LaO₆Y₃ in Ia3̄ by hybrid DFT (HSE06) => calculated least direct gap 5.56 eV, calculated band gap with spin-orbit coupling 5.46 eV, density 5.32 g/cm³, energy above competing phases 26 meV/atom
Cu₂MgSe₃SiTe in Cm by hybrid DFT (HSE06) => calculated least direct gap 1.79 eV